Crystal	System	Method	Remark	Change in initial-state N 1s binding energy caused by the defect at one atom 2.8 Å from its centre [eV]	Mean initial-state N 1s core-electron binding energy shift (ΔCEBE) induced by the defect on 2 atoms lying 2.9 Å from its centre, the lower in value of 2 classes at that radius [eV]	Defect-induced ΔE_B(N 1s) (initial state, one atom 2.9 Å from the defect center, higher of 2 distinct values there) [eV]	Change in initial-state N 1s binding energy caused by the defect at one atom 3.0 Å from its centre [eV]	Change in initial-state Si 2p binding energy caused by the defect at one atom 3.0 Å from its centre [eV]	Change in initial-state N 1s binding energy caused by the defect at one atom 3.1 Å from its centre [eV]
Si₃N₄/Al₀.₂₅Ga₀.₇₅N (polar faces)	N dangling bond (backed by two Si and one Ga) (charge 0; spin moment 1 μB; 1.1 Å into the amorphous Si3N4 from the interface at the metal face (0001) of Al0.25Ga0.75N; nearest its centre are N at 0.0 Å, Si at 1.8 Å and Si at 1.8 Å) in a stack	PBEsol on HSE06 geometries	atoms' shifts narrowly missed their lab check; one small model of the interface	-0.05	-0.07	-0.01	-0.03	0.01	-0.05